crystal & space group & case & theory & remark & atomic volume [Å^3/atom] \\
\hline
Nb₂TaB₂ & P4/mbm & - & PET-OMAD-S (machine-learned potential) & - & 12 \\
NbHfSr₂O₆ & I4/m & - & PW91 & - & 14 \\
SnSiO₄ & Cmmm & -0.5% biaxial strain parallel to (001) & rigid-ion Morse (force field) & - & 10 \\
KIn2CP & P4mm & -1.5% biaxial strain in the (110) plane & r2SCAN & - & 25 \\
Mg3GeO4 & Cm & at 3 GPa & rev-vdW-DF2 & - & 11 \\
TiSi₂O₆ & C222 & -2.25% biaxial strain parallel to (100) & rigid-ion Morse (force field) & - & 15 \\
Sc2GeHfO7 & Cm & +2% biaxial strain in the (001) plane & PBE & - & 14 \\
Ni₃CoGe₂Si₂ & P4mm & uniaxial [001] strain of -1.6% & SevenNet-0 (machine-learned potential) & - & 12 \\
NbLi₂Se₂ & P4̄m2 & - & r2SCAN & - & 21 \\
BeCdSeTe & P3m1 & - & PET-MAD-S 1.6 (machine-learned potential) & - & 26 \\
Ni₂PbO₃ & Cmmm & - & SevenNet-0 (machine-learned potential) & doubtful: it relaxed to a cell whose proportions differ from the given one's by over 8% & 14 \\
SnGeBi₄S₈ & C2/m & - & vdW-DF-C09 & - & 24 \\